First-principles data

At the hybrid DFT (HSE06) level, a neutral P interstitial in InB4P5 (space group Cm) (30-atom cell) shows a DOS within ~0.4 eV of E_F of 0.054 states/eV per atom.
According to rev-vdW-DF2, MoW2ZrSe7S (space group Pm) (remark: doubtful) has an extinction coefficient at 589 nm of 0.947.
According to DFT (r2SCAN), the (101) surface of NbSiSb (space group P4/nmm) (6.6 Å film) has an electron work function of 4.76 eV.
At the DFT-PBEsol level, the neutral O interstitial (O_i) in Sn3Y10As3 (space group P-62m) (32-atom cell, from the pure elements) shows a defect formation energy of -5.75 eV.
At the DFT (r2SCAN) level, In4Al8Fe9 (space group P1) shows a DOS within ~0.4 eV of E_F of 0.401 states/eV per atom, a spin polarisation of the electronic states near the Fermi level of -38.72 %, a largest on-site spin moment of 2.604 Bohr magnetons and a formation energy referenced to the C2/m phases of Fe3Al4 and Fe3In4 of 44.17 meV per atom.
According to DFT (LDA), the (10-10) surface plane of Ir2Ti3Ge3 (space group P-62m) (18.3 Å film) has a theoretical E_g of 0.00 eV.
According to MS1, P replacing S (P_S) (site 4 of 4) in ZnHg2S2Se (space group Cm) (1 in 12) (remark: doubtful: it includes the strain energy of another functional's geometry) has a ΔE_sub of 1.60 eV.
According to DFT-PBEsol, a neutral Pb vacancy (next to 3 S and 3 Te) in Pb4CdSTe4 (space group P-1) (30-atom cell, from the pure elements) (remark: doubtful: it relaxed to a cell whose proportions differ from the given one's by over 8%) has a defect formation energy of 1.69 eV.
According to DFT-PBEsol, MoV2 (space group I4/mmm) has an E_form of -0.09 eV per atom.
At the DFT-PBEsol level, GaTi3N (space group P4/mbm) shows a DOS within ~0.2 eV of E_F of 0.775 states/eV per atom, a VRH shear modulus G of 62.20 GPa, an isotropic Young's modulus in the Voigt–Reuss–Hill (VRH) scheme of 167.2 GPa, an elastic stiffness c11 of 289.2 GPa, an elastic stiffness c12 of 110.5 GPa and an elastic stiffness c13 of 140.8 GPa.
At the HISS level, the (11-20) surface plane of Pt2HfO6 (space group P-31m) (10.4 Å film) shows a theoretical E_g of 2.45 eV.
At the MS0 level, CuCa2SrF8 (space group P-1) shows a largest on-site spin moment of 0.787 Bohr magnetons.
According to DFT (r2SCAN), the (110) surface plane of ordered Mg0.5Zn0.5S (space group I-42d) (7.8 Å film) has a γ_surf of 0.60 J m⁻².
According to DFT-PBEsol, Mo2Hf2C3Si (space group P3m1) has an E_form of -0.52 eV per atom.
According to vdW-DF3-opt1, the (001) surface plane of Mo6Nb5Ta (space group Immm) (20.3 Å film) has a DOS within ~0.2 eV of E_F of 0.744 states/eV per atom.
According to PBEsol+DMFT, the (110) surface plane of ZnNi2Co (space group P4/mmm) (5.3 Å film) has a theoretical E_g of 0.00 eV.
According to DFT (r2SCAN), W3Pt (space group Pm-3n) has a DOS within ~0.4 eV of E_F of 0.840 states/eV per atom.
According to HISS+SOC, the (010) surface of MgCd2STe2 (space group Cm) (6.6 Å film) has an E_vac − E_VBM of 6.27 eV.
According to DFT (r2SCAN), Re replacing Fe (Re_Fe) in linzhiite (iron disilicide) (1 in 8) has a ΔE_sub of 0.47 eV.
According to DFT (r2SCAN), a neutral Zn vacancy (V_Zn) in Zn3Cu2Ca (space group P6/mmm) (36-atom cell) has a mean outward displacement of first-shell atoms from the defect site of 0.010 Å and a greatest distance moved by any host atom of 0.066 Å.
According to DFT (r2SCAN), a neutral Pt vacancy in MgPtPdAg (space group Pmmm) (32-atom cell) has a DOS within ~0.4 eV of E_F of 0.349 states/eV per atom.
At the optB88-vdW level, SnAgY2 (space group P4/mmm) shows a B_0 of 63 GPa.
At the DFT (r2SCAN) level, FeCuGe4 (space group Fmmm) shows a unit cell dimension a of 8.346 Å, a b lattice parameter of 8.348 Å and a c of 10.07 Å.
At the BEEF-vdW level, Ta3Mo (space group P21/m) shows a theoretical E_g of 0.00 eV.
At the DFT-PBEsol level, ScSbO3 (space group R3m) shows an electron band mass of 0.59 m0.
According to DFT-PBEsol, Cu2HfSi2 (space group I4/mmm) has a theoretical E_g of 0.00 eV.
At the DFT-PBEsol level, PtRb4P2 (space group C2/m) shows a DOS within ~0.4 eV of E_F of 0.693 states/eV per atom.
At the SevenNet-l3i5 (machine-learned potential) level, the (010) surface plane of Bi3ScO6 (space group P2_1/c) (12.3 Å film) shows a γ_surf of 0.40 J m⁻².
At the r2SCAN+SOC level, a neutral Y vacancy (V_Y) in Pd6Y2B (space group Fm-3m) (36-atom cell, from the pure elements) shows a defect formation energy of 2.83 eV.
At the TM level, the (11-20) surface plane of InMg2N (space group R-3m) (6.4 Å film) (remark: doubtful: it includes the strain energy of another functional's geometry) shows a γ_surf of 1.31 J m⁻².
At the DFT-PBEsol level, In2Al2Cu2Fe (space group F222) shows a mean atomic volume of 15.7 Å^3/atom.
According to DFT (LDA), C49-titanium disilicide has a DOS within ~0.4 eV of E_F of 0.276 states/eV per atom.